- AuCu5Sn6 [R-3]: r²SCAN+SOC average DOS within approximately ±0.4 eV of the Fermi level 0.316 states/eV per atom